When YZrCo₂Al intermetallic (Imm2) is calculated with r²SCAN, the distance between nearest cobalt atoms is 2.26 Å, the first-neighbor distance r(Co–Al) is 2.56 Å, the first-neighbor distance r(Y–Co) is 2.76 Å and the first-neighbor distance r(Zr–Co) is 2.79 Å. When KZnPO₄ (Pna2₁) is calculated with r²SCAN, the first-neighbor distance r(P–O) is 1.53 Å, the first-neighbor distance r(Zn–O) is 1.93 Å and the first-neighbor distance r(K–O) is 2.70 Å. When C₂H₁₂BI₃N₂ (P2₁/m) is calculated with r²SCAN+rVV10, the first-neighbor distance r(H–N) is 1.02 Å, the first-neighbor distance r(C–H) is 1.09 Å, the first-neighbor distance r(H–B) is 1.20 Å, the first-neighbor distance r(H–I) is 2.78 Å and the distance between nearest iodine atoms is 2.89 Å. We ran r²SCAN+rVV10 on cesium manganese tantalum sulfide (Cs₂MnTaS₄) (Fddd) and found that its first-neighbor distance r(Ta–S) is 2.32 Å, its first-neighbor distance r(Mn–S) is 2.38 Å and its first-neighbor distance r(Cs–S) is 3.56 Å.